DFT results

DFT (LDA) predicts that rutile TiO2 with 1 Al for Ti and 1 interstitial H in 8 formula units (lowest arrangement found, (001) film at -2% biaxial strain, space group P1, the ideal rutile cell's axes a ≤ b) (remark: the same calculation in PBEsol on the r2SCAN+rVV10 structure missed its lab check) has an ε∞,aa of 6.66, a high-frequency dielectric constant along b of 6.77 and a c-axis electronic dielectric constant of 7.56.
PBEsol on r²SCAN+rVV10 geometries predicts that rutile TiO2 with 2 Al for Ti and 1 O vacancy in 16 formula units (lowest arrangement found, (110) film clamped to the lattice of RuO2, space group Cm, the ideal rutile cell's axes a ≤ b) (remark: this method missed its lab check; the rutile cell can't hold a distortion that may lower it; for one orientation of the dopants) has an ε∞,aa of 6.36, a high-frequency dielectric constant along b of 6.36 and a c-axis electronic dielectric constant of 7.10.
DFT-PBEsol predicts that Al-substituted rutile TiO₂ (8-f.u. supercell, 4 Al_Ti, 2 oxygen vacancies) (lowest-energy configuration in the search, zero-stress geometry, symmetry P1, a ≤ b along the parent rutile axes) (remark: the same calculation in PBEsol on the r2SCAN+rVV10 structure missed its lab check; the rutile cell is probably only metastable) has an ε∞,aa of 4.73, a high-frequency dielectric constant along b of 4.71 and a c-axis electronic dielectric constant of 5.13.
DFT (LDA) gives perovskite-phase SrTiO₃ with Zr occupying 1 of the Ti sites in 4 formula units ((111) film clamped to the lattice of SrRuO3, space group P1, pseudocubic axes a ≤ b ≤ c) (remark: the same calculation in PBEsol on the r2SCAN+rVV10 structure missed its lab check; for one orientation of the dopants) an ε∞,aa of 5.77, a high-frequency dielectric constant along b of 5.78 and a c-axis electronic dielectric constant of 5.66.